HSE06 hybrid DFT predicts that a neutral native P interstitial (P(i)) in NiHfP2 (No. 129) (32-atom supercell) (remark: doubtful: the average over energy may be far from the value at the Fermi level itself, and can even change the other way) has a near-Fermi-level density of states (DOS, window half-width ≈ 0.4 eV) of 0.254 states/eV per atom.
MACE-MPA-0 (machine-learned potential) gives the (010) surface plane of Au8Ag3Al2 (No. 65) (14.9 Å thick film) a specific surface energy of 0.94 J/m2.
r2SCAN meta-GGA gives Zr3S2Se4 (No. 146) (remark: doubtful: it includes the strain energy of another functional's geometry) an enthalpy of formation of -1.65 eV atom⁻¹.
vdW-DF3-opt2 gives Ba2Pt5Cu5 (Pmmm) a near-Fermi-level density of states (DOS, window half-width ≈ 0.4 eV) of 0.409 states/eV per atom.
DFT (PBEsol) predicts that the (010) surface of Ga5PAs2Sb2 (Cm) (6.1 Å film) has an EA of 4.84 eV.
DFT (PBEsol) gives Y6MnAs2 (No. 189) a speed of sound (shear waves, polycrystal) of 2.317 km/s and a Debye temperature Θ_D from the average sound velocity of 266.8 K.
r2SCAN meta-GGA gives a neutral Ni vacancy (5-fold site) in HfTiNi2Si8 (P1) (36-atom cell, from the pure elements) a defect formation energy of 1.33 eV.
DFT (PBEsol) predicts that neutral antisite Ag on the Pt sublattice (Ag(Pt)) in Pt4Ag5 (No. 139) (27-atom supercell) has a near-Fermi-level density of states (DOS, window half-width ≈ 0.4 eV) of 0.598 states/eV per atom.
HSE06 hybrid DFT predicts that the (10-10) surface of CoPt5 (P-62m) (16.4 Å film) has a calculated E_gap of 0.00 eV.
HISS predicts that the (10-10) surface of Sr2Ni4GeSi (P-3m1) (3.5 Å film) has an electron work function of 3.78 eV.
r2SCAN meta-GGA predicts that a thin film exposing the (10-10) face of Ca3MnGa3Ge2 (thickness t ≈ 12 Å (ordered-cell indices), Sr substitution at the outermost Ca sites) has a magnetic moment per atom of 0.42 μB per atom.
DFT (PBEsol) predicts that the (101) surface of HfPd4Zn5 (P4/mmm) (6.0 Å film) has a near-Fermi-level density of states (DOS, window half-width ≈ 0.2 eV) of 0.548 states/eV per atom.
HISS+SOC gives the (010) surface plane of Cu2CdGeS3Te (No. 8) (4.0 Å thick film) an EA of 3.78 eV.
r2SCAN meta-GGA predicts that a thin film exposing the (001) face of FeRh2Al8 (thickness t ≈ 11 Å (ordered-cell indices), In substitution at the outermost Al sites) (remark: doubtful) has a spin polarization ratio near the Fermi energy of 24.47 % and a maximum spin magnetic moment on a single atom of 1.547 Bohr magnetons.
HSE06 hybrid DFT gives the (110) surface plane of Sc4PtIn3 (No. 123) (9.1 Å thick film) (remark: doubtful) a near-Fermi-level density of states (DOS, window half-width ≈ 0.2 eV) of 0.364 states/eV per atom.
WC gives the (010) surface of In2PSb (P21/m) (8.3 Å film) (remark: doubtful) a near-Fermi-level density of states (DOS, window half-width ≈ 0.2 eV) of 0.423 states/eV per atom.
DFT (PBEsol) gives Bi substituting for Hg (site 2 of 3) in Hg3Zn2Se5 (Cm) (1 in 9) (remark: doubtful) a ΔE_sub of 0.93 eV.
r²SCAN+SOC predicts that Ta4NbIr5 (P4/mmm) has a calculated E_gap of 0.00 eV.
BEEF-vdW predicts that a substitutional As impurity at the Se site (As(Se)) (site 1 of 3) in Cs2GeSe3 (No. 12) (substituted fraction x = 1/18) has a total spin moment m_s of the cell of 1.001 Bohr magnetons and a maximum spin magnetic moment on a single atom of 0.333 Bohr magnetons.
optB86b-vdW gives the (010) surface of Ca3Cu4Si2 (C2/m) (8.0 Å film) (remark: doubtful: it includes the strain energy of another functional's geometry) a specific surface energy of 1.20 J/m2.
HSE06 hybrid DFT gives substitutional Au (Au(Si)) in lonsdaleite Si (substituted fraction x = 1/48) a ΔE_sub of 1.97 eV.
GAM predicts that neutral antisite Te on the S sublattice (Te(S)) (site 1 of 3) in Zn5S3Te2 (No. 8) (30-site supercell, all Δμ = 0 relative to the elemental phases) (remark: doubtful: it includes the strain energy of another functional's geometry) has a defect formation energy of 1.10 eV.
CHGNet 0.3.0 (machine-learned potential) gives CuCo2As2O8 (No. 2) a lowest zone-center optical phonon frequency (negative if imaginary) of 79.79 cm⁻¹.
DFT (PBEsol) gives neutral antisite Al on the Zr sublattice (Al(Zr)) in Zr3CoPtNiAl3 (No. 143) (27-site supercell, all Δμ = 0 relative to the elemental phases) a defect formation energy of 0.96 eV.
DFT (PBEsol) predicts that Fe3CoNi3 (R3m) has an atomic volume of 10.7 Å³ per atom.
r2SCAN meta-GGA gives a substitutional W impurity at the Si site (W(Si)) in CdI2-type SiS2 (substituted fraction x = 1/24) a total spin moment m_s of the cell of 2 Bohr magnetons and a maximum spin magnetic moment on a single atom of 0.973 Bohr magnetons.
DFT (PBEsol) predicts that a 2D form of InTaOBr4 (No. 5) (2L) has a VBM depth below vacuum of 6.20 eV.
DFT (PBEsol) gives the (110) surface plane of Ti2Ag5 (No. 139) (6.1 Å thick film) an electron work function of 4.24 eV.
DFT (PBEsol) gives a thin film exposing the (001) face of ZrAuAl2 (thickness t ≈ 13 Å (ordered-cell indices), In substitution at the outermost Al sites) an average nearest-neighbor distance ⟨d_NN⟩ of 2.687 Å, a distance between the outermost atomic planes of 13.12 Å and a minimum distance d_min from a substitution site to any atom in the rest of the slab of 2.835 Å.
r2SCAN meta-GGA predicts that CrRh3 (No. 221) has a near-Fermi-level density of states (DOS, window half-width ≈ 0.4 eV) of 0.962 states/eV per atom, a spin polarization ratio near the Fermi energy of 22.84 % and a maximum spin magnetic moment on a single atom of 2.676 Bohr magnetons.
optPBE-vdW gives the (010) surface plane of SrAgVTe3 (No. 11) (8.4 Å thick film) a VBM depth below vacuum of 4.33 eV.
HISS+SOC gives CdHg2SeTe2 (No. 36) a calculated E_gap of 0.50 eV.